[r2SCAN meta-GGA] Al₄PAsSb₂ (space group Cm, no. 8), +1.5% uniaxial deformation along [001] (remark: doubtful): hole effective mass (harmonic mean over directions) = 0.249 m_0
[r2SCAN meta-GGA] Sr₂Bi₂O₂Se₃ (space group C2/m, no. 12), (001) biaxial strain, ε = +3% (remark: doubtful): hole effective mass (harmonic mean over directions) = 0.377 m_0
[GGA-PBEsol] Zn₄Cd₆SeSTe₈ (space group P1, no. 1), (001) biaxial strain, ε = -0.5%: hole effective mass (harmonic mean over directions) = 0.160 m_0, strain energy E_s = 0.370 meV atom⁻¹, mean biaxial stress (tension positive) = -0.319 GPa
[mBJ] CaB₄O₇ (space group Cmcm, no. 63), (001) biaxial strain, ε = +3.6%: hole effective mass (harmonic mean over directions) = 3.158 m_0
[r2SCAN meta-GGA] Cs4Se2TeS3 (space group Cc), P1 order with 62% unlike pairs: hole effective mass (harmonic mean over directions) = 2.954 m_0
[WC] Cs₂NaCoC₆N₆ (space group Fm3̄m, no. 225): hole effective mass (harmonic mean over directions) = 5.082 m_0
[rVV10] C₉H₈BrNS (space group P1̄, no. 2), 0.5 GPa (remark: doubtful: the cells may differ in a second way, such as a distortion that only some of them made, so their differences needn't come from the stated change): hole effective mass (harmonic mean over directions) = 3.160 m_0
[HLE17] PbBeZn₂Se₄ (space group P3m1, no. 156): hole effective mass (harmonic mean over directions) = 0.553 m_0
[DFT-LDA] COS (space group R3m), +2% biaxial strain in the (10-10) plane, other dimensions held (remark: doubtful): hole effective mass (harmonic mean over directions) = 3.063 m_0
[rVV10] C4H6AuF6N2P (space group Pa-3), -1% uniaxial strain along [110] (remark: doubtful): hole effective mass (harmonic mean over directions) = 4.441 m_0
[r2SCAN meta-GGA] Lu₂Hf₂O₇ (space group C2/m, no. 12): hole effective mass (harmonic mean over directions) = 1.720 m_0, median energy of optical excitations = 9.698 eV
[GGA-PBEsol] LaInS₂ (space group R3̄m, no. 166), (0001) biaxial strain, ε = -1.5%: hole effective mass (harmonic mean over directions) = 0.349 m_0, strain energy E_s = 2.965 meV atom⁻¹, mean biaxial stress (tension positive) = -1.046 GPa
[rev-vdW-DF2] HfSSe (space group P6₃mc, no. 186): hole effective mass (harmonic mean over directions) = 0.303 m_0, Hill-averaged shear modulus G_H = 22.22 GPa, VRH-averaged elastic modulus E = 55.23 GPa, second-order elastic constant C11 = 128.9 GPa, second-order elastic constant C12 = 26.35 GPa
[GGA-PBEsol] Sr₂ZnPAs (space group Cmc2₁, no. 36), 4 GPa: hole effective mass (harmonic mean over directions) = 0.299 m_0, median energy of optical excitations = 3.421 eV
[HLE16] C₁₈H₄Cl₄As₄S₄ (space group P1̄, no. 2), +3% uniaxial deformation along [001] (remark: doubtful): hole effective mass (harmonic mean over directions) = 2.790 m_0
[mTASK] Ag₅Te₂Cl (space group C2/m, no. 12): hole effective mass (harmonic mean over directions) = 0.557 m_0